Computed values

According to r²SCAN, Sn at the Σ3(111)[1-10] coherent twin boundary in fcc Rh (substitutional at Rh site, 1.33 solute atoms/nm²) (remark: the solute's site lies off the boundary plane) has a shortest tin-rhodium distance of 2.72 Å, a Bader charge on the tin solute of 0.92 e and an expansion normal to the boundary relative to the clean boundary of 0.04 Å.